Computed values

Ge–O bond scission by HF in water for GeH(GeH3)2–OH (a cluster model of Ge), microsolvated by 3 extra waters, 1 mol/L etchant, associative route; ωB97M-V/C-PCM//B3LYP-D4 (remark: this method missed its lab check); ΔG(separated reactants → reactant complex) at 25 °C 27.1 kJ/mol; G(TS1) − ΣG(isolated reactants) at 25 °C (Ge–F bond formation and 4 H transfers) 71.0 kJ/mol; Gibbs free energy of the intermediate (adduct) relative to the separated reactants at 25 °C 4.2 kJ/mol; Gibbs energy ΔG of the post-reactive complex relative to the reactants at infinite separation (25 °C) 11.1 kJ/mol
adsorbate-free Cu (111) facet, N atom (bonded to 2 C and Si, and to Cu of the surface) of intact adsorbed SiMe3(NMe2), θ = 1.14 nm⁻²; PBEsol ΔSCF on r²SCAN+rVV10 geometries (remark: not checked against measurements; the hole is probably overscreened in this small cell); N 1s binding energy plus the adsorbate-free surface's work function, minus the 1s binding energy of N bonded to 2 C and one Si in gas-phase Me3SiNMe2 0.10 eV
an isolated pair of neutral V and Ge atoms, lowest electronic state found, relative to the separate atoms; scalar-relativistic LDA (remark: not checked against measurements); interatomic potential at 0.25 Å 7919.7 eV; interatomic potential at 0.3 Å 5136.1 eV; interatomic potential at 0.35 Å 3525.0 eV; interatomic potential at 0.4 Å 2496.3 eV; interatomic potential at 0.45 Å 1730.9 eV; interatomic potential at 0.5 Å 1225.0 eV
AlMe2Cl adsorbed on bare α-Al2O3(0001), intact molecule, surface coverage 0.73 nm^-2; ωB97M-V//r²SCAN+rVV10 (remark: not checked against measurements); E_ads (vs. ½ [AlMe2Cl]2) -3.68 eV
bare W(110), reaction HfCp(NMe2)3 → Hf(C5H5)(NMe2)2* + NMe2* (HfCp(NMe2)3 = (cyclopentadienyl)tris(dimethylamido)hafnium) at a full inhibitor layer of butanethiol (bound by BuSH → C4H9* + S* + ½ H2; 2.7 per nm²), 1.48 nm² cell; optB88-vdW//r²SCAN+rVV10 (remark: not checked against measurements; the inhibitors move aside, over an unknown barrier); reaction energy to the adsorbed products, relative to the separated reactants 0.18 eV
zinc blende GaAs (space group F-43m), point defect Al_{Ga}, neutral charge state; HSE06 (partly with r²SCAN force constants) + T-matrix and Boltzmann transport (remark: the same calculation in r2SCAN missed its lab check); phonon thermal conductivity at 300 K and a defect density of 1 × 10¹⁷ cm⁻³ 46.2 W/m-K; phononic thermal conductivity at 300 K with 1 × 10¹⁸ defects per cubic centimeter 46.1 W/m-K; phonon contribution to the thermal conductivity at 300 K with 1 × 10¹⁹ defects per cm³ 45.3 W/m-K; lattice heat conductivity for 1 × 10²⁰ defects per cubic centimetre at 300 K 39.9 W/m-K; κ_L at 300 K with 1 × 10²¹ defects/cm³ 24.5 W/m-K
amorphous SiO2 with 4.1 OH per nm², I atom (in HfI2; bonded to Hf; one of 2 alike) of the adsorbed product of the step O-H* + O-HfI3* → (O)2HfI2* + HI (earlier: HfI4 binds at O-H and loses I as HI), coverage 0.69 per nm²; r²SCAN ΔSCF on r²SCAN+rVV10 geometries (remark: its lab check passed, but had no case like this; one small patch, and a learned potential made the glass; the surface is metastable, as it has a lower form; the product may have lower forms); I 3d5/2 BE (vs. E_vac of the adsorbate-free surface, one-point calibration to experiment) 625.83 eV
Ru occupying an Al site at the coincidence-site-lattice Σ5 (310)[001] symmetric tilt boundary in θ-CuAl2, most energetically favourable site, 1 impurity atom per 0.91 nm²; r²SCAN; smallest Ru-Al spacing around the Ru solute 2.53 Å; smallest Ru-Cu spacing around the Ru solute 2.64 Å; Ru solute charge from Bader analysis -3.06 e; Voronoi volume of the Ru solute 14.6 Å^3
wurtzite AlN alloyed with Li and P at 8.33% and 8.33% of the cation sites, respectively, zero stress, one Al40Li4P4N48 special quasirandom structure (SQS), single-domain; LDA (remark: the same calculation in r2SCAN+rVV10 missed its lab check); piezoelectric coefficient d33 7.5 pm/V; piezoelectric coefficient d31 -3.0 pm/V; piezoelectric coefficient d15 -3.1 pm/V; d33,f (clamped film, along c) 5.30 pm/V
bare monoclinic HfO2(-111), Mo atom (bonded to 6 C) of intact adsorbed Mo(CO)6, coverage 0.76 per nm²; r²SCAN+rVV10; length of the shortest molybdenum–carbon bond 1.99 Å; maximum bond distance r_max(Mo–C) 2.20 Å; z coordinate relative to the highest non-hydrogen atom of the slab without adsorbate 2.8 Å
the MnP-type PtSi(010) / 4 atomic planes of hcp Ru(0001) / MnP-type PtSi(010) junction, listed from the bottom up, matched at 3:16:3 surface cells, strained by up to 3.1%, each crystal's close-packed rows turned from the last one's by 8° then 8°; r²SCAN + Landauer transport (remark: this method missed its lab check on sharp joins of pure metals; an idealized interface; a lower structure may exist); resistance–area product (RA) 3.63 fΩ m²; mean electron reflection probability 60.6 %; Landauer conductance per unit area 0.1669 ×10¹⁵ S/m²
glassy InGaZnO4, Zn atom (bonded to 4 O; to 5 O without the defect; 2.50 Å from the defect) at an O vacancy (charge 0; the missing O was bonded to 1 In, 1 Ga and 2 Zn; nearest metals Ga at 1.8 Å, In at 2.3 Å, Zn at 2.5 Å, Zn at 2.5 Å and Zn at 3.2 Å); HSE06 on r²SCAN geometries (remark: such values missed their lab check; a learned potential made the glass); ⁶⁷Zn quadrupole coupling C_Q (eQV_zz/h) 26.7 MHz
5-layer stack of WS2 in AbA CaC BcB AbA BaB stacking, site letters run upward through the stack, cations lowercase and anions uppercase; rev-vdW-DF2 (remark: not checked against measurements); avg. ESP at layer 2 atoms minus avg. ESP at layer 1 atoms (bottom-up numbering) 68.8 mV; avg. ESP at layer 3 atoms minus avg. ESP at layer 2 atoms (bottom-up numbering) 61.2 mV; avg. ESP at layer 4 atoms minus avg. ESP at layer 3 atoms (bottom-up numbering) 60.5 mV; avg. ESP at layer 5 atoms minus avg. ESP at layer 4 atoms (bottom-up numbering) -8.3 mV
a free-standing (001) film of 6 cation layers cut from polar orthorhombic (Pca21) HfO2, polar axis c, 1×2 cell, with 2 × (OH⁻ added on the positive face and H⁺ added on the negative face), doped with 1 Al for Hf and 1 interstitial H per 52 Å² cell, dopants in the outermost cation layer at the polarization's positive face; one-shot HSE06 on r²SCAN+rVV10 orbitals and geometries (remark: not checked against measurements); reaction energy for Al doping that consumes corundum and H2O and yields monoclinic HfO2 -0.801 eV per Al
surface-bound CHC on the mixed Si/Ti-terminated (0001) plane of Ti5Si3, surface cell area 1.44 nm²; RPBE//rev-vdW-DF2 (remark: not checked against measurements; its magnetic state may differ from rev-vdW-DF2's; the program warned about an electronic state); E_f per adsorbate at 0.7 nm⁻² (average, referenced to CH4(g) and H2(g)) 1.69 eV; E_f per adsorbate at 2.8 nm⁻² (average, referenced to CH4(g) and H2(g)) 2.26 eV; E_f per adsorbate at 3.5 nm⁻² (average, referenced to CH4(g) and H2(g)) 2.59 eV; E_f per adsorbate at 5.6 nm⁻² (average, referenced to CH4(g) and H2(g)) 3.17 eV; E_f per adsorbate at 6.9 nm⁻² (average, referenced to CH4(g) and H2(g)) 3.52 eV
Mo deposition on an Mo(110) substrate by thermal ALD with sequential exposures to MoI4 and then NH3, doses: 10 Pa for 2 s then 100 Pa for 10 s, with 5 s purges; a mean-field microkinetic model on optB88-vdW//rev-vdW-DF2 (worse than guessing on published processes) (remark: this model missed its lab check; no growth of Mo, with solid MoN favoured; that may be false, as this functional puts deposition too far uphill); net areal density of Mo atoms added per cycle at 200 °C 0.0077 atoms/nm²